Computed values

Crystal  Symmetry  Case  Theory  Remark  Result
LiSc  P4/nmm  -  DFT (r2SCAN)  -  DOS within ~0.2 eV of E_F 1.184 states/eV per atom
Pt2GeSi  P2_1/m, No. 11  (010) surface plane, 5.5 Å film  DFT (r2SCAN)  -  DOS within ~0.2 eV of E_F 0.436 states/eV per atom
Sc2CN  P4/mmm, No. 123  (110) surface plane, 6.9 Å film  DFT (PBEsol)  -  DOS within ~0.2 eV of E_F 0.527 states/eV per atom
PtSeTe  P3m1, No. 156  (11-20) surface plane, 7.8 Å film  DFT (PBEsol)  -  DOS within ~0.2 eV of E_F 0.702 states/eV per atom
VNbS4  Cmmm, No. 65  -  DFT (LDA)  -  DOS within ~0.2 eV of E_F 0.655 states/eV per atom
NiCu2Al3  P-3m1, No. 164  (10-10) surface plane, 14.3 Å film  optB86b-vdW  -  DOS within ~0.2 eV of E_F 0.262 states/eV per atom
Nb2Mo3  -  (100)-oriented film, about 13 Å thick ({211} on the underlying cubic axes), with Ta for the outermost Mo  DFT (PBE)  -  DOS within ~0.2 eV of E_F 0.871 states/eV per atom
TaWN2  P3m1, No. 156  (11-20) surface plane, 6.1 Å film  DFT (PBEsol)  doubtful: the cells may differ in a second way, such as a distortion that only some of them made, so their differences needn't come from the stated change  DOS within ~0.2 eV of E_F 0.357 states/eV per atom
SrAg2Si2  I4/mmm  -  DFT (LDA)  -  DOS within ~0.2 eV of E_F 0.285 states/eV per atom
rock-salt HfN  Fm-3m, No. 225  (110) surface plane, 6.4 Å film  DFT (PBE)  doubtful  DOS within ~0.2 eV of E_F 0.402 states/eV per atom
PtNiCu2  C2/m  (010) surface, 6.6 Å film  DFT (PBEsol)  -  DOS within ~0.2 eV of E_F 0.983 states/eV per atom; spin polarization around the Fermi energy -29.78 %; largest atomic spin magnetic moment 0.621 μ_B
Fe2PtPd  Pmmm, No. 47  (110) surface plane, 6.6 Å film  DFT (PBE)  -  DOS within ~0.2 eV of E_F 0.873 states/eV per atom; spin polarization around the Fermi energy -68.35 %; largest atomic spin magnetic moment 3.091 μ_B
LaPdGa3  I-4m2, No. 119  (100) surface plane, 6.3 Å film  DFT (LDA)  -  DOS within ~0.2 eV of E_F 0.601 states/eV per atom
In2PAs  R-3m, No. 166  (11-20) surface plane, 9.8 Å film  DFT (PBEsol)  -  DOS within ~0.2 eV of E_F 0.549 states/eV per atom
MoPI  P6_3mc, No. 186  2D sheet, 3 layers  DFT (r2SCAN)  -  DOS within ~0.2 eV of E_F 0.384 states/eV per atom
PdNiSi  Amm2, No. 38  -  DFT (r2SCAN)  -  DOS within ~0.2 eV of E_F 0.239 states/eV per atom
AgIn  P3m1, No. 156  (11-20) surface plane, 4.7 Å film  rSCAN  doubtful  DOS within ~0.2 eV of E_F 0.421 states/eV per atom
β-FeB  -  (001) surface plane, 4.0 Å film  DFT (LDA)  -  DOS within ~0.2 eV of E_F 0.584 states/eV per atom; spin polarization around the Fermi energy -28.58 %; largest atomic spin magnetic moment 2.213 μ_B
TaGe2  P6222  (0001) surface, 11.2 Å film  rev-vdW-DF2  -  DOS within ~0.2 eV of E_F 0.722 states/eV per atom
ZrTi3N4  C2/m  (010) surface, 7.7 Å film  DFT (PBE)  -  DOS within ~0.2 eV of E_F 0.543 states/eV per atom
IrPdGe  P4/nmm  (100) surface, 9.7 Å film  DFT (r2SCAN)  -  DOS within ~0.2 eV of E_F 0.600 states/eV per atom
HfAl  -  (11-20)-oriented film, about 8 Å thick  DFT (r2SCAN)  doubtful  DOS within ~0.2 eV of E_F 0.555 states/eV per atom
epsilon-Ag3Sn  -  (100) surface plane, 7.2 Å film  AM05  -  DOS within ~0.2 eV of E_F 0.293 states/eV per atom
Pt2Al3  P-3m1, No. 164  (10-10) surface plane, 10.9 Å film  DFT (LDA)  -  DOS within ~0.2 eV of E_F 0.276 states/eV per atom
PdAuSn8  C222, No. 21  (010) surface plane, 17.3 Å film  DFT (r2SCAN)  doubtful  DOS within ~0.2 eV of E_F 0.420 states/eV per atom
AgAl  P-3m1  (10-10) surface, 7.7 Å film  DFT (PBE)  doubtful  DOS within ~0.2 eV of E_F 0.308 states/eV per atom
NiAgCu2  P21/m  -  DFT (PBEsol)  -  DOS within ~0.2 eV of E_F 0.528 states/eV per atom
TiNiGeSi  Pmn2_1, No. 31  (100) surface plane, 5.8 Å film  RPBE  -  DOS within ~0.2 eV of E_F 0.777 states/eV per atom
NiCuAl3  P3m1, No. 156  (11-20) surface plane, 4.1 Å film  DFT (PBEsol)  -  DOS within ~0.2 eV of E_F 0.480 states/eV per atom
Mg3Au  -  (0001)-oriented film, about 8 Å thick, with Mn for the outermost Mg  DFT (r2SCAN)  -  DOS within ~0.2 eV of E_F 0.425 states/eV per atom; spin polarization around the Fermi energy 7.71 %; largest atomic spin magnetic moment 4.321 μ_B
TiMoSi2  Pmn21  -  DFT (PBE)  -  DOS within ~0.2 eV of E_F 0.482 states/eV per atom
CoAu3Cu2Sn6  P-3m1, No. 164  (10-10) surface plane, 7.2 Å film  vdW-DF-cx  -  DOS within ~0.2 eV of E_F 0.586 states/eV per atom